Pd2AsTe (P-6m2) | r2SCAN meta-GGA | imaginary part of the dielectric constant due to interband transitions at 3 eV: 7.2 | imaginary part of the dielectric constant due to interband transitions at 5 eV: 6.1
YPt3P (P4mm) | r2SCAN meta-GGA | electric field gradient (EFG) V_zz at yttrium nuclei: 3.23 ×10²¹ V/m² | (V_xx − V_yy)/V_zz at the Y site: 0.00 | electric field gradient (EFG) V_zz at phosphorus nuclei: -1.85 ×10²¹ V/m² | (V_xx − V_yy)/V_zz at the P site: 0.00
Sr3UO6 (P2_1/c) | r2SCAN meta-GGA | minimum U–O interatomic distance: 2.07 Å | minimum Sr–O interatomic distance: 2.44 Å
HfZrCuSi4 (Cmcm) | r2SCAN meta-GGA | single-crystal elastic constant C11: 259 GPa | single-crystal elastic constant C12: 83.2 GPa | single-crystal elastic constant C13: 92.5 GPa | single-crystal elastic constant C22: 192 GPa | single-crystal elastic constant C23: 88.4 GPa | single-crystal elastic constant C33: 271 GPa
Na2CeTeO6 (R-3) | HSE06 hybrid DFT | calculated minimum direct band gap: 3.83 eV | calculated E_gap with SO coupling: 3.66 eV | calculated SOC-corrected minimum direct gap: 3.77 eV
Ba2RhOF6 (Cc) | r2SCAN meta-GGA | bulk elastic modulus: 66 GPa
CuSnAs (P3m1) | r2SCAN meta-GGA | unscreened intraband plasma energy: 4.88 eV | lowest principal unscreened plasma frequency: 3.80 eV | lowest plasmon energy ħω_pl: 15.48 eV | localised surface plasmon Q factor (−ε_1/ε_2) for 633 nm light: 0.11 | solar absorptance at zero transmittance: 40 % | VLT (10 nm film): 13 %
ZnVSiO5 (P-1) | r2SCAN+U | hole eff. mass (12° from [1−11]): 2.6 m_0 | hole eff. mass (10° from [1−1−1]): 5.7 m_0 | hole eff. mass (28° from [111]): 7.8 m_0
Cs2TcF6 (P-3m1) | r2SCAN shifted to the HSE06 gap | energy at which direct absorption first reaches 1 per micrometre: 4.54 eV | calculated onset–gap separation (E_onset − E_gap): 0.05 eV | energy at which direct absorption first reaches 10 per micrometre: 7.47 eV | direct-transition absorption coefficient α(589 nm): 0.00 per μm | ideal PCE at 0.5 μm absorber thickness (direct transitions only): 0.0 %
BiO(NO3) (Pcca) | r2SCAN+rVV10 | CBM effective mass: 1.60 m_0
Sc2ZrNi3 (Cmmm) | r2SCAN meta-GGA | color coordinate L*: 69 | a* (CIELAB colour): 1 | CIELAB b*: -2 | chroma C*: 2
La2RuIn (Cmcm) | r2SCAN meta-GGA | ε_1 at 633 nm: 2.2 | imaginary part of the dielectric function at 633 nm: 21
BaSrSiO4 (P2_1/m) | r2SCAN meta-GGA | electric field gradient (EFG) V_zz at barium nuclei: -8.15 ×10²¹ V/m² | (V_xx − V_yy)/V_zz at the Ba site: 0.05 | size of the Ba NMR quadrupolar coupling C_Q: 46.5 MHz | highest zero-field quadrupole resonance frequency of the Ba nuclei: 23.3 MHz | electric field gradient (EFG) V_zz at strontium nuclei: -7.05 ×10²¹ V/m² | (V_xx − V_yy)/V_zz at the Sr site: 0.44
La2SiO4Te (Pbcm) | r2SCAN shifted to the HSE06 gap | energy at which direct absorption first reaches 1 per micrometre: 3.20 eV | calculated onset–gap separation (E_onset − E_gap): 0.08 eV | energy at which direct absorption first reaches 10 per micrometre: 3.34 eV | direct-transition absorption coefficient α(589 nm): 0.00 per μm | ideal PCE at 0.5 μm absorber thickness (direct transitions only): 2.9 %
La3Cu2In7 (Cmmm) | r2SCAN meta-GGA | color coordinate L*: 80 | a* (CIELAB colour): -1 | CIELAB b*: 4 | chroma C*: 5
C2H6ClN3OS (P2_1/c) | r2SCAN+rVV10 | minimum H–O interatomic distance: 0.98 Å | minimum H–N interatomic distance: 1.02 Å | minimum C–H interatomic distance: 1.08 Å | minimum C–N interatomic distance: 1.29 Å | minimum C–S interatomic distance: 1.73 Å | minimum H–Cl interatomic distance: 2.12 Å
ScNb2Ga4 (I4/mmm) | r2SCAN meta-GGA | ρλ along the worst axis: 20.5 ×10⁻¹⁶ Ω m²
C4H12Cl2PdS2 (P21/c) | r2SCAN+rVV10 | size of the Cl NMR quadrupolar coupling C_Q: 37.6 MHz | highest zero-field quadrupole resonance frequency of the Cl nuclei: 18.9 MHz
Sr2MgNiSn6 (P-3m1) | r2SCAN meta-GGA | V/N: 26.8 Å^3/atom
TlAsO2 (Cc) | r2SCAN+rVV10 | formation energy per atom: -1.17 eV/atom
C26H20N6 (P-1) | r2SCAN+rVV10 shifted to the HSE06 gap | RI at 589 nm (vibration direction 6° from a): 1.23 | refractive index n for 589 nm light polarised at 56° to the c axis: 1.80 | refractive index n for 589 nm light polarised at 35° to the c axis: 2.06
LiBiCu2F8 (I422) | r2SCAN+U | net magnetization: 0.00 μB/atom
W6MoCr (Cmmm) | r2SCAN meta-GGA | average W Bader charge: -0.08 e | average Mo Bader charge: 0.08 e | average Cr Bader charge: 0.40 e
Ca5Au2Ge2 (Cmce) | r2SCAN meta-GGA | ρλ along the worst axis: 44.6 ×10⁻¹⁶ Ω m²
TiFeSi (Amm2) | r2SCAN meta-GGA | ε_1 at 633 nm: 3.4 | imaginary part of the dielectric function at 633 nm: 24
La2Se3 (Pnma) | r2SCAN+rVV10 | CBM effective mass: 0.57 m_0
Hf6FeBi2 (P-62m) | r2SCAN meta-GGA | calculated band-gap energy: 0.00 eV
Sr2Pt4ZnAs3 (P-4m2) | r2SCAN meta-GGA | n(As 4p) per atom summed over filled states: 3.8 | arsenic 4p band centre (filled states only, Fermi level at zero): -4.39 eV
Ag2CuSiTe4 (I-4) | r2SCAN+rVV10 | ε_1 at 633 nm: 7.0 | imaginary part of the dielectric function at 633 nm: 4.0
KSrCrO4 (Pnma) | r2SCAN+U | Bader volume averaged over K sites: 18.2 Å^3 | Bader volume averaged over Sr sites: 16.8 Å^3 | Bader volume averaged over Cr sites: 7.4 Å^3 | Bader volume averaged over O sites: 16.0 Å^3
PdPtCu2 (P4/mmm) | r2SCAN meta-GGA | size of the Cu NMR quadrupolar coupling C_Q: 2.37 MHz | highest zero-field quadrupole resonance frequency of the Cu nuclei: 1.19 MHz
Hf3Ru4Zn (P4/mmm) | r2SCAN meta-GGA | calculated E_gap with SO coupling: 0.00 eV